Calculated properties

| crystal | symmetry | case | method | remark | result |
|---|---|---|---|---|---|
| CsSrCO3F | P-6m2 | - | SevenNet-0 (machine-learned potential) | - | volume 18.2 Å³ per atom |
| BaMgIn2 | Fm-3m | - | PET-OMAD-S (machine-learned potential) | without LO-TO splitting | top optical phonon 138 cm⁻¹ |
| ScAlN2 | Pmmn | +1.5% uniaxial strain along [100] | SevenNet-l3i5 (machine-learned potential) | - | energy relative to the unstrained cell 2.556 meV/atom; uniaxial stress, positive in tension 5.369 GPa |
| BaSrPb2O6 | I-42m | - | DFT (PBEsol) | doubtful: the cell and its end members may not have kept one structure | energy of mixing from BaPbO3 and SrPbO3 in the I4/mcm structure 0.602 meV/atom |